AgIn2PN4 (Pmn21), (110)-oriented surface by the study of adsorption in HSE06 (starting from r2SCAN's structures) => HSE06-calculated sulfur adsorption energy ΔE_S -0.26 eV
Cu3As (I4/mmm), (101)-oriented surface by the study of adsorption in HSE06 (starting from r2SCAN's structures) => HSE06-calculated sulfur adsorption energy ΔE_S -0.09 eV
Ag3TaTe2Se2 (F-43m), (100)-oriented surface by the study of adsorption in HSE06 (starting from r2SCAN+rVV10's structures) => HSE06-calculated sulfur adsorption energy ΔE_S 0.97 eV
TlIn7P8 (F-43m), (110)-oriented surface by the study of adsorption in HSE06 (starting from r2SCAN+rVV10's structures) => HSE06-calculated sulfur adsorption energy ΔE_S -0.03 eV
PtIn (P6/mmm), (0001) surface by the study of adsorption in HSE06 (starting from r2SCAN's structures) (remark: on one of two sides that nearly tie) => HSE06-calculated sulfur adsorption energy ΔE_S -0.59 eV, ΔΔE_ads(H − S) from HSE06 hybrid DFT -0.05 eV
stannite-type Cu2ZnGeSe4, (101)-oriented surface by the study of adsorption in HSE06 (starting from r2SCAN's structures) => HSE06-calculated sulfur adsorption energy ΔE_S -0.42 eV
ordered ZnSn0.5Ge0.5N2 (Pc), (010)-oriented surface by the study of adsorption in HSE06 (starting from r2SCAN+rVV10's structures) => HSE06-calculated sulfur adsorption energy ΔE_S -0.15 eV
Lu2S3 (Fddd), (010)-oriented surface by the study of adsorption in HSE06 (starting from r2SCAN's structures) => HSE06-calculated sulfur adsorption energy ΔE_S 0.19 eV
TlAgCdTe2 (Pnma), (001) surface by the study of adsorption in HSE06 (starting from r2SCAN+rVV10's structures) => HSE06-calculated sulfur adsorption energy ΔE_S 0.74 eV
Y2Se3 (C2/m), (131) surface by the study of adsorption in HSE06 (starting from r2SCAN's structures) => HSE06-calculated sulfur adsorption energy ΔE_S -0.11 eV
ordered Sr0.5Ca1.5Ge0.5Si0.5 (P21/m), (10-1)-oriented surface by the study of adsorption in HSE06 (starting from r2SCAN's structures) => HSE06-calculated sulfur adsorption energy ΔE_S -2.50 eV